Q: What does r2SCAN give for Cu6PtO8 in P2/m, monoclinic?
A: The rigidity modulus is 24 GPa and the Young's modulus is 65 GPa.

Task: estimate the r2SCAN+rVV10 result for LiBeSb in P63mc, hexagonal.
Answer: rigidity modulus 52 GPa and Young's modulus 120 GPa

Q: What does r2SCAN give for V16AlSi14As17 in Cmm2?
A: The rigidity modulus is 123 GPa and the Young's modulus is 291 GPa.

Task: estimate the r2SCAN result for Ca2AlTaO6 in P21/c, monoclinic.
Answer: rigidity modulus 113 GPa and Young's modulus 283 GPa

Q: What does r2SCAN+rVV10 give for Zn2P2S6 in P-1, triclinic?
A: The rigidity modulus is 14.1 GPa and the Young's modulus is 34.9 GPa.

Task: estimate the r2SCAN result for Li13W15N28 in P-3.
Answer: rigidity modulus 117 GPa and Young's modulus 295 GPa

Q: What does r2SCAN give for ordered MgSe0.2S0.8 in R3m, rhombohedral?
A: The rigidity modulus is 47 GPa and the Young's modulus is 117 GPa.

Task: estimate the r2SCAN result for BaCe2ZrN4 in Cmmm, orthorhombic.
Answer: rigidity modulus 81 GPa and Young's modulus 203 GPa

Q: What does r2SCAN give for Mg12Hf11CrB47C in Cm, monoclinic?
A: The rigidity modulus is 156 GPa and the Young's modulus is 366 GPa.

Task: estimate the r2SCAN+rVV10 result for YAlTe3 in Cmc21, orthorhombic.
Answer: rigidity modulus 13 GPa and Young's modulus 33 GPa

Q: What does r2SCAN+U give for CrTi23O48 in P1, triclinic?
A: The rigidity modulus is 67 GPa and the Young's modulus is 180 GPa.

Task: estimate the PBEsol result for La3Y2Hf5N10 in C2/m.
Answer: rigidity modulus 139 GPa and Young's modulus 341 GPa